{"formula": "Cs2HOCl", "case": "(010)-oriented film, about 9 Å thick (on the ordered crystal's own axes)", "xc": "r2SCAN", "ionisation energy [eV]": 4.71}
{"formula": "monoclinic Pb3MgS3Se(010) surface", "sg": "Cm", "case": "10.2 Å film", "xc": "PBEsol", "ionisation energy [eV]": 4.64}
{"formula": "LiCrGe2O6", "sg": "C2/c", "case": "(001) surface, 10.2 Å film", "xc": "HSE06", "ionisation energy [eV]": 7.13}
{"formula": "tetragonal AgSrTeF(100) surface", "sg": "P4/nmm", "case": "10.7 Å film", "xc": "r2SCAN+SOC", "ionisation energy [eV]": 3.37}
{"formula": "matlockite-type gadolinium oxychloride(100) surface", "case": "9.7 Å film", "xc": "HSE03", "ionisation energy [eV]": 6.41}
{"formula": "KNaTeBr6", "sg": "P312", "case": "(11-20) surface, 7.3 Å film", "xc": "HISS", "ionisation energy [eV]": 7.47}
{"formula": "Ge2Si10H3", "case": "freestanding sheet", "xc": "LDA", "ionisation energy [eV]": 4.57}
{"formula": "monoclinic YbH2O2Cl(010) surface", "sg": "P21/m", "case": "5.3 Å film", "xc": "HSE06", "remark": "4f levels left out", "ionisation energy [eV]": 8.30}
{"formula": "tetragonal Zn3Se2Te(100) surface", "sg": "I-4m2", "case": "6.1 Å film", "xc": "r2SCAN", "ionisation energy [eV]": 5.57}
{"formula": "trigonal Bi2ZnO6(10-10) surface", "sg": "P-31m", "case": "9.5 Å film", "xc": "optPBE-vdW", "ionisation energy [eV]": 7.04}
{"formula": "monoclinic Ga2InAsSb2(010) surface", "sg": "Cm", "case": "8.6 Å film", "xc": "HSE06", "ionisation energy [eV]": 5.00}
{"formula": "monoclinic CdBa2B2O6(100) surface", "sg": "C2/m", "case": "4.2 Å film", "xc": "mBEEF", "ionisation energy [eV]": 4.08}
{"formula": "CdBaOS", "case": "(11-20)-oriented film, about 8 Å thick (on the ordered crystal's own axes), with Ca for the outermost Ba", "xc": "PBEsol", "ionisation energy [eV]": 5.42}
{"formula": "wolframite-type nickel molybdate(001) surface", "case": "9.7 Å film", "xc": "PBEsol", "remark": "not the ground state", "ionisation energy [eV]": 6.24}
{"formula": "IrSF", "case": "Ni replacing Ir in a sheet, 1 in 12", "xc": "HSE06", "remark": "doubtful", "ionisation energy [eV]": 5.91}
{"formula": "orthorhombic cesium tin fluoride(010) surface", "sg": "Pnma", "case": "4.5 Å film", "xc": "r2SCAN", "ionisation energy [eV]": 5.71}